DFT results

| compound | space group | case | method | near-Fermi-level density of states (DOS, window half-width ≈ 0.4 eV) [states/eV per atom] |
|---|---|---|---|---|
| TaV2Rh3Ni6 | C2/m, #12 | +1.5% (100) biaxial strain | r2SCAN+SOC | 0.886 |
| La4NbSe2S | Fmmm, #69 | fixed La4SbSe2S cell | vdW-DF2 | 1.094 |